Calculated properties

DFT (PBEsol) gives Pd substituting for In in wurtzite InAs (P63mc) (25% Pd) a computed gap between the highest occupied and lowest unoccupied levels of 0.000 eV.
DFT (PBEsol) predicts that the point defect C_N (site 3 of 7) in rhombohedral indium gallium aluminum nitride (In₃GaAl₃N₇) (No. 160) (on 1 of 21 sublattice sites) has a computed gap between the highest occupied and lowest unoccupied levels of 0.000 eV.
HISS gives a neutral H interstitial in CaInGaF6 (P312) (27-atom cell) a computed gap between the highest occupied and lowest unoccupied levels of 2.299 eV, a cell spin magnetic moment of 1 μ_B and a maximum spin magnetic moment on a single atom of 0.106 μ_B.
DFT (r2SCAN) gives the point defect Hg_Zn in hexagonal francium zinc arsenide (FrZnAs) (No. 194) (on 1 of 8 sublattice sites) a computed gap between the highest occupied and lowest unoccupied levels of 0.198 eV and a computed maximum bandgap in the neighbourhood of the Fermi energy of 0.201 eV.
PBEsol+D3(BJ) gives a neutral Ga vacancy (site 6 of 7) in Ga7P6Sb (R3m) (42-atom cell) (remark: doubtful: the moment doesn't fit the electron count, so bands are partly filled on this k-mesh) a computed gap between the highest occupied and lowest unoccupied levels of 0.000 eV.
DFT (PBEsol) gives the point defect Fe_In in tetragonal copper indium telluride (CuInTe₂) (No. 122) (on 1 of 8 sublattice sites) (remark: doubtful: the moment doesn't fit the electron count, so bands are partly filled on this k-mesh) a computed gap between the highest occupied and lowest unoccupied levels of 0.000 eV.
hybrid DFT (HSE06) predicts that monoclinic Ba₄NiSbO₈ (No. 10) has a computed gap between the highest occupied and lowest unoccupied levels of 1.594 eV and a maximum spin magnetic moment on a single atom of 1.135 μ_B.
hybrid DFT (HSE06) gives TiS (I41md) a computed gap between the highest occupied and lowest unoccupied levels of 0.197 eV and a computed maximum bandgap in the neighbourhood of the Fermi energy of 0.208 eV.